First-principles data

Task: estimate the TASK result for an O vacancy with added H near the interface of Al2O3 on Al0.25Ga0.75N(0001) (0.8 Å into the amorphous Al2O3 from interface 1, the Ga face, (0001), of Al0.25Ga0.75N against Al2O3) (remark: one site in one model; shallow levels aren't counted; the passivant doesn't stay bonded at the defect; a nearby site is lower; a lower state of another sort isn't counted).
Answer: stable charge with the Fermi level at the VBM of Al0.25Ga0.75N 3 e and stable charge with the Fermi level at the CBM of Al0.25Ga0.75N 1 e

Task: estimate the HISS result for an N dangling bond (two Si back-bonds) with Se at the N site, near the polar-face Si3N4/Al0.25Ga0.75N interface (3.3 Å into amorphous Si3N4 from interface 1 (metal-polar Al0.25Ga0.75N(0001)/Si3N4)) (remark: one site in one model; shallow levels aren't counted; includes a wider rearrangement of the stack; the carrier is trapped on other atoms nearby).
Answer: stable charge with the Fermi level at the VBM of Al0.25Ga0.75N 2 e and stable charge with the Fermi level at the CBM of Al0.25Ga0.75N -2 e

Task: estimate the DFT (r2SCAN) result for interstitial H near the interface of SiO2 on the polar faces of Al0.25Ga0.75N (3.6 Å into the amorphous SiO2 from interface 2, the N face, (000-1), of Al0.25Ga0.75N against SiO2, bonded to 1 O at charge +1, bonded to 1 Ga at charge -1) (remark: one site in one model; shallow levels aren't counted; includes a wider rearrangement of the stack).
Answer: stable charge with the Fermi level at the VBM of Al0.25Ga0.75N 1 e and stable charge with the Fermi level at the CBM of Al0.25Ga0.75N -1 e